{"compound": "gas-phase reaction HfCpCl3 + SiCl(OSiH3)3 → HfCl4 + Si(OSiH3)3(cyclo[CHCHCHCHCH])", "system": "second reactant: a molecular model of a chloride; surface modeled: silica", "method": "r2SCAN-D4//ωB97X-D3(BJ)", "remark": "not checked against measurements", "enthalpy barrier at 298 K with respect to the free reactants on the singlet potential energy surface [kJ mol⁻¹]": 196.3}
{"compound": "the gas-phase reaction Mo(CO)5 + Si(NH2)(OSiH3)3 → MoH(NHSi(OSiH3)3)(CO)5", "system": "second reactant: a molecular model of an amino group on oxide; surface modeled: silicon oxynitride", "method": "ωB97M-V//ωB97X-D3(BJ)", "remark": "not checked against measurements", "enthalpy barrier at 298 K with respect to the free reactants on the singlet potential energy surface [kJ mol⁻¹]": 73.5}
{"compound": "gas-phase reaction SiMe3(OiPr) → SiHMe3 + Me2CO", "method": "r2SCAN-D4//PBE0-D3(BJ)", "remark": "not checked against measurements", "one-step enthalpic barrier at 298 K [kJ mol⁻¹]": 274.3}
{"compound": "the gas-phase ligand exchange WOCl4 + SiH3N(CH3)2 → WO(N(CH3)2)Cl3 + SiH3Cl", "method": "ωB97M-V//ωB97X-D3(BJ)", "remark": "not checked against measurements", "enthalpy barrier at 298 K with respect to the free reactants on the singlet potential energy surface [kJ mol⁻¹]": 12.4}
{"compound": "gas-phase reaction MoOCl4 + B(OH)(OSiH3)2 → Mo(OB(OSiH3)2)(OH)Cl4", "system": "second reactant: a molecular model of boron's hydroxyl; surface modeled: silica", "method": "r2SCAN-D4//ωB97X-D3(BJ) (ωB97X-V for some structures)", "remark": "not checked against measurements", "enthalpy barrier at 298 K with respect to the free reactants on the singlet potential energy surface [kJ mol⁻¹]": 93.0}
{"compound": "reaction of VOCl₃ with SiH₄ to form VO(SiH₃)Cl₂ and HCl in the gas phase", "method": "ωB97M-V//ωB97X-D3(BJ)", "remark": "not checked against measurements", "enthalpy barrier at 298 K with respect to the free reactants on the singlet potential energy surface [kJ mol⁻¹]": 153.2}
{"compound": "the gas-phase reaction Mg(NEtMe)2 + NH3 → Mg(NH2)(NEtMe) + HNEtMe", "method": "ωB97M-V//PBE0-D3(BJ)", "remark": "not checked against measurements; the saddle lies below the separated products; the reactants first form a complex; the barrier from the reactants' complex may be much higher", "enthalpy of activation, ΔH‡, at T = 298 K for a single step, with separated reactants as the zero of enthalpy [kJ mol⁻¹]": -51.2, "single-step activation free energy from separated reactants at 298 K and 1 bar [kJ mol⁻¹]": -6, "single-step activation free energy from separated reactants at 500 K and 1 bar [kJ mol⁻¹]": 26, "single-step activation free energy from separated reactants at 700 K and 1 bar [kJ mol⁻¹]": 56}
{"compound": "the gas-phase reaction Te(OiPr)2 + NH3 → Te(NH2)(OiPr) + iPrOH", "method": "PBE0-D3(BJ)", "remark": "not checked against measurements; the barrier from the reactants' complex may be much higher", "enthalpy of activation, ΔH‡, at T = 298 K for a single step, with separated reactants as the zero of enthalpy [kJ mol⁻¹]": 67.4, "ΔS_act at 298 K, 1 bar (one step, reactants at infinite separation) [J/(mol K)]": -155}
{"compound": "gas-phase abstraction reaction of H atoms with RhH(CO)₄ to give Rh(CO)₄ and H₂", "method": "PBE0-D3(BJ)//ωB97X-D3(BJ)", "remark": "the same calculation in ωB97M-V missed its lab check on activation energies", "enthalpy of activation at 298 K (doublet pathway, from separated reactants) [kJ mol⁻¹]": -4.8}
{"compound": "gas-phase reaction Rh(dmap)3 + NH3 → Rh(NH2)(dmap)2 + Hdmap", "system": "dmap: 1-dimethylamino-2-propoxo", "method": "ωB97M-V//PBE0-D3(BJ)", "remark": "not checked against measurements; the saddle lies below the separated products; the reactants first form a complex; the barrier from the reactants' complex may be much higher", "enthalpy of activation, ΔH‡, at T = 298 K for a single step, with separated reactants as the zero of enthalpy [kJ mol⁻¹]": -3.6, "single-step activation free energy from separated reactants at 298 K and 1 bar [kJ mol⁻¹]": 36, "single-step activation free energy from separated reactants at 500 K and 1 bar [kJ mol⁻¹]": 66, "single-step activation free energy from separated reactants at 700 K and 1 bar [kJ mol⁻¹]": 97}
{"compound": "gas-phase addition reaction of MoO₂I₂ with SiH₂Cl₂ giving MoO(SiH₂ClO)ClI₂", "method": "ωB97M-V//ωB97X-D3(BJ)", "remark": "not checked against measurements", "enthalpy barrier at 298 K with respect to the free reactants on the singlet potential energy surface [kJ mol⁻¹]": 75.4}
{"compound": "gas-phase reaction SnH3(tBu) → SnH2 + isobutane", "method": "CCSD(T)//PBE0-D3(BJ)", "remark": "not checked against measurements", "one-step enthalpic barrier at 298 K [kJ mol⁻¹]": 205.3}
{"compound": "gas-phase reaction AlCl2(NHMe) → AlHCl2 + HN=CH2", "method": "r2SCAN-D4//PBE0-D3(BJ)", "remark": "not checked against measurements; the saddle lies below the separated products", "one-step enthalpic barrier at 298 K [kJ mol⁻¹]": 153.1}
{"compound": "gas-phase oxidative addition WCp2 + NH3 → WH(NH2)Cp2", "method": "r2SCAN-D4//ωB97X-D3(BJ)", "remark": "the same calculation in ωB97M-V missed its lab check on activation energies; strong spin-orbit coupling is left out", "enthalpy of activation at 298 K (triplet pathway, from separated reactants) [kJ mol⁻¹]": 121.7}
{"compound": "gas-phase reaction CH3C(CH2)OH → CH2CCH2 + H2O", "method": "optB88-vdW//PBE0-D3(BJ)", "remark": "the same calculation in ωB97M-V missed its lab check on main-group barriers", "enthalpy barrier at 298 K for one step [kJ mol⁻¹]": 302.2}
{"compound": "reaction of SiBr₄ with HCl to form SiBr₃Cl and HBr in the gas phase", "method": "ωB97M-V//ωB97X-D3(BJ)", "remark": "this method missed its lab check on activation energies", "enthalpy barrier at 298 K with respect to the free reactants on the singlet potential energy surface [kJ mol⁻¹]": 164.8}
{"compound": "gas-phase reaction Y(NMe2)3 → YH(NMe2)2 + MeN=CH2", "method": "r2SCAN-D4//PBE0-D3(BJ)", "remark": "not checked against measurements; the saddle lies below the separated products", "one-step enthalpic barrier at 298 K [kJ mol⁻¹]": 96.0}
{"compound": "oxidative addition reaction Ni(CO)₃ + CH₄ → NiH(CH₃)(CO)₃ in the gas phase", "method": "ωB97M-V//ωB97X-D3(BJ)", "remark": "this method missed its lab check on activation energies; a far lower saddle may exist", "enthalpy barrier at 298 K with respect to the free reactants on the singlet potential energy surface [kJ mol⁻¹]": 224.4}
{"compound": "the gas-phase reaction BCl2(NHtBu) → BCl2(NH2) + Me2C=CH2", "method": "r2SCAN-D4//PBE0-D3(BJ)", "remark": "not checked against measurements", "one-step enthalpic barrier at 298 K [kJ mol⁻¹]": 269.6}
{"compound": "gas-phase reaction Si(CH3)3(N(CH3)2) + Si(OOH)(OSiH3)3 → Si(CH3)3(OOSi(OSiH3)3) + HN(CH3)2", "system": "second reactant: a molecular model of a hydroperoxide; surface modeled: silica", "method": "r2SCAN-D4//ωB97X-D3(BJ)", "remark": "not checked against measurements; part of the path wasn't followed, so the barrier may be higher", "enthalpy barrier at 298 K with respect to the free reactants on the singlet potential energy surface [kJ mol⁻¹]": -7.8}
{"compound": "the gas-phase reaction MoOCl4 + Si(NH2)(OSiH3)3 → MoO(NHSi(OSiH3)3)Cl3 + HCl", "system": "second reactant: a molecular model of an amino group on oxide; surface modeled: silicon oxynitride", "method": "r2SCAN-D4//ωB97X-D3(BJ)", "remark": "not checked against measurements", "enthalpy barrier at 298 K with respect to the free reactants on the singlet potential energy surface [kJ mol⁻¹]": 14.8}
{"compound": "the gas-phase reaction Hf(CH3O)3Cp + Si(NH2)4 → Hf(NHSi(NH2)3)(CH3O)2Cp + CH3OH", "system": "second reactant: a molecular model of an amino group; surface modeled: silicon nitride", "method": "PBE0-D3(BJ)//ωB97X-D3(BJ)", "remark": "not checked against measurements; the saddle lies below the separated products; another of the model's groups binds in the highest saddle, which may lie too low", "enthalpy barrier at 298 K with respect to the free reactants on the singlet potential energy surface [kJ mol⁻¹]": -6.3}
{"compound": "gas-phase reaction Ga(vinyl)3 → GaH(vinyl)2 + C2H2", "method": "ωB97M-V//PBE0-D3(BJ)", "remark": "not checked against measurements", "one-step enthalpic barrier at 298 K [kJ mol⁻¹]": 222.2, "Δ‡G (one step, 298 K, 1 bar) [kJ mol⁻¹]": 220, "Δ‡G (one step, 500 K, 1 bar) [kJ mol⁻¹]": 217, "Δ‡G (one step, 700 K, 1 bar) [kJ mol⁻¹]": 213}
{"compound": "gas-phase protolysis Pt(MeCp)(CH3)3 + HCl → Pt(CH3)3Cl + MeCpH", "system": "MeCpH: 1-methylcyclopentadiene", "method": "PW6B95-D3(BJ)//ωB97X-D3(BJ)", "remark": "the same calculation in ωB97M-V missed its lab check on activation energies; a lower saddle may exist", "enthalpy barrier at 298 K with respect to the free reactants on the singlet potential energy surface [kJ mol⁻¹]": 64.7}